We ran HSE06+SOC on hole carriers in Ag2 S1 (Cmcm, no. 63) and found that its Seebeck coefficient at 300 K (doping 1e+18 per cm³) is 625 μV/K, its Seebeck coefficient at 300 K (doping 1e+19 per cm³) is 428 μV/K, its Seebeck coefficient at 300 K (doping 1e+20 per cm³) is 235 μV/K and its Seebeck coefficient at 300 K (doping 1e+21 per cm³) is 85 μV/K.
When hole carriers in Li1 S2 Y1 (R-3m, no. 166) is calculated with HSE06+SOC, the Seebeck coefficient at 300 K (doping 1e+18 per cm³) is 567 μV/K, the Seebeck coefficient at 300 K (doping 1e+19 per cm³) is 368 μV/K, the Seebeck coefficient at 300 K (doping 1e+20 per cm³) is 172 μV/K and the Seebeck coefficient at 300 K (doping 1e+21 per cm³) is 51 μV/K.
We ran r²SCAN+SOC on electron transport in Bi2 S2 Se1 (Immm, no. 71) (remark: The undoped crystal's own electrons and holes change the coefficient by 10 μV/K or more up to 10¹⁹ per cm³ at 600 K and up to 10¹⁹ at 900 K, and the second set's often at heavier doping and lower temperature too. Those values hang on the gap, and on giving electrons and holes the same relaxation time. r2SCAN usually makes a gap too narrow. HSE06 gives these bands a gap of 0.41 eV) and found that its Seebeck coefficient at 300 K (doping 1e+18 per cm³) is -400 μV/K, its Seebeck coefficient at 300 K (doping 1e+19 per cm³) is -219 μV/K, its Seebeck coefficient at 300 K (doping 1e+20 per cm³) is -93 μV/K and its Seebeck coefficient at 300 K (doping 1e+21 per cm³) is -29 μV/K.
We ran r²SCAN+SOC on hole carriers in La3 O6 Sc1 (R-3, no. 148) (remark: The holes are so heavy that they may hop rather than move in bands, which the calculation assumes) and found that its Seebeck coefficient at 300 K (doping 1e+18 per cm³) is 753 μV/K, its Seebeck coefficient at 300 K (doping 1e+19 per cm³) is 555 μV/K, its Seebeck coefficient at 300 K (doping 1e+20 per cm³) is 357 μV/K and its Seebeck coefficient at 300 K (doping 1e+21 per cm³) is 165 μV/K.
We ran HSE06+SOC on electron transport in Hg3 Mg1 Se4 (I-42m, no. 121) and found that its Seebeck coefficient at 300 K (doping 1e+18 per cm³) is -172 μV/K and its Seebeck coefficient at 300 K (doping 1e+19 per cm³) is -55 μV/K.
We ran HSE06+SOC on electron transport in Bi1 F7 Sr1 (P2<sub>1</sub>/m, no. 11) and found that its Seebeck coefficient at 300 K (doping 1e+18 per cm³) is -480 μV/K, its Seebeck coefficient at 300 K (doping 1e+19 per cm³) is -285 μV/K, its Seebeck coefficient at 300 K (doping 1e+20 per cm³) is -115 μV/K and its Seebeck coefficient at 300 K (doping 1e+21 per cm³) is -29 μV/K.
We ran r²SCAN+SOC on electron transport in Cs2 Li2 O4 Ti1 (P-1, no. 2) and found that its Seebeck coefficient at 300 K (doping 1e+18 per cm³) is -446 μV/K, its Seebeck coefficient at 300 K (doping 1e+19 per cm³) is -253 μV/K, its Seebeck coefficient at 300 K (doping 1e+20 per cm³) is -93 μV/K and its Seebeck coefficient at 300 K (doping 1e+21 per cm³) is -19 μV/K.
We ran HSE06+SOC on electrons in KH2PO4 (P-1) and found that its Seebeck coefficient at 300 K (doping 1e+18 per cm³) is -409 μV/K, its Seebeck coefficient at 300 K (doping 1e+19 per cm³) is -218 μV/K and its Seebeck coefficient at 300 K (doping 1e+20 per cm³) is -71 μV/K.